First-principles data

## AcTc4Sn2 (space group Cmmm)
r2SCAN results
theoretical density: 9.75 g/cm3
ΔE vs. competing phases: 36 meV atom⁻¹
cohesive energy of the solid: 5.26 eV atom⁻¹
DOS at EF: 0.45 per eV per atom

## ZrGaAl2 (space group I4/mmm)
r2SCAN results
theoretical density: 5.19 g/cm3
ΔE vs. competing phases: 3 meV atom⁻¹
cohesive energy of the solid: 4.47 eV atom⁻¹
DOS at EF: 0.23 per eV per atom

## Ta2MoH2 (space group I-4m2)
r2SCAN results
theoretical density: 13.37 g/cm3
ΔE vs. competing phases: 66 meV atom⁻¹
DOS at EF: 0.27 per eV per atom

## cubic TiTaRe2 (space group Fm-3m)
r2SCAN results
theoretical density: 16.00 g/cm3
ΔE vs. competing phases: -8 meV atom⁻¹
cohesive energy of the solid: 7.44 eV atom⁻¹
DOS at EF: 0.49 per eV per atom

## hexagonal LiPt2Cu (space group P-6m2)
r2SCAN results
theoretical density: 13.99 g/cm3
cohesive energy of the solid: 4.60 eV atom⁻¹
DOS at EF: 0.34 per eV per atom

## orthorhombic CaInBr3 (space group Cmcm)
vdW-DF-cx results
theoretical density: 4.18 g/cm3
ΔE vs. competing phases: 0 meV atom⁻¹

## rhombohedral TlBiO2 (space group R-3m)
r2SCAN results
theoretical density: 10.14 g/cm3
cohesive energy of the solid: 3.42 eV atom⁻¹
DOS at EF: 0.004 per eV per atom

## tetragonal Ba2ZnI2Cl4 (space group I4/mmm)
r²SCAN+rVV10 results
theoretical density: 4.44 g/cm3
cohesive energy of the solid: 3.68 eV atom⁻¹